Formula & Symmetry & Functional & Remark & Result \\
\hline
LiCaAs & Pnma & DFT-HSE06 & - & net moment 0.00 μB per atom \\
AgTe2 & P-3m1 & r²SCAN+rVV10, for the best-conducting or the mean polarisation & - & energy of the lowest plasmon for the best-conducting or the mean polarisation 15.83 eV \\
CuNbO$_{2}$ & P-6m2 & DFT-HSE06 & - & calculated least direct gap 2.27 eV \\
MnZn$_{2}$As$_{2}$ & P-3m1 & r²SCAN+rVV10 & - & energy of formation -0.24 eV per atom \\
BaNi2P4 & I4/mmm & r²SCAN+rVV10 & - & energy of formation -0.77 eV per atom \\
lithium magnesium nitride (LiMgN) & P4/nmm & rev-vdW-DF2 & - & energy of formation -0.60 eV per atom \\
ScI$_{3}$Cl$_{2}$ & C2/m & r²SCAN+rVV10 & - & volume 38.5 Å³ per atom \\
Ca$_{2}$Pt$_{2}$Be & Immm & DFT-r2SCAN & - & net moment 0.00 μB per atom \\
LuSbO$_{4}$ & P2/c & DFT-r2SCAN & - & net moment 0.00 μB per atom \\
YAgMgCl$_{6}$ & P312 & r²SCAN+rVV10 & - & net moment 0.00 μB per atom \\
LiTaOF$_{4}$ & P1 & DFT-r2SCAN & - & density 5.02 g/cm³; energy above competing phases 19 meV/atom; cohesive energy 5.65 eV/atom \\
Na2Zn(SeO3)2 & R-3 & DFT-r2SCAN & - & volume 12.8 Å³ per atom \\
BaTb$_{2}$MgO$_{5}$ & Immm & a learned potential, quasi-harmonic to first order, on a structure that the potential relaxed and DFT didn't & - & thermal expansion along c at 300 K by a learned potential 12.0 10⁻⁶/K \\
gallium antimonide (GaSb) & I-4m2 & DFT-r2SCAN & - & net moment 0.00 μB per atom \\
Sr$_{3}$O(O$_{2}$)$_{2}$ & C2/m & DFT-r2SCAN & - & static permittivity 16.0 \\
LiUCl6 & R-3 & r²SCAN+rVV10 & the magnetic order is undecided & largest atomic moment 1.09 μB; magnetisation 0.06 T; lead of parallel spins over the best other order 0.0 meV per magnetic atom \\